Simulation summary

Within DD-PBE0 on HSE06 geometries, the Y_Hf-S_O complex in m-hafnia (charge 0, spin 1/2, on the O site with 3 Hf at a mean 2.08 Å, about C1 symmetry, nucleus: Hf with 6 O at 2.05 to 2.24 Å and 1 S at 2.44 Å, 2.44 Å from the atom with the most spin) (remark: this charge is never the stable one) is found to have an integrated spin magnetization in the atom's Voronoi volume of 0.011 electrons.

A Mg_Si center in beta-silicon carbide (3C polytype, charge -1, spin 1/2, about C3v symmetry, nucleus: Si with 4 C at 1.88 to 1.89 Å, 4.59 Å from the atom with the most spin, mean of 3 alike) was studied in DD-PBE0 on HSE06 geometries, where its integrated spin magnetization in the atom's Voronoi volume equals 0.006 electrons.

Cl on O's site next to interstitial F in monoclinic ZrO2 in P21/c (charge -1, spin 1/2, on the O site with 3 Zr at a mean 2.09 Å, about C1 symmetry, nucleus: F with 3 Zr at 2.14 to 2.56 Å and 1 O at 2.29 Å, part of the defect, 3.37 Å from the atom with the most spin) was studied in PBEsol on HSE06 geometries, where its integrated spin magnetization in the atom's Voronoi volume equals 0.008 electrons.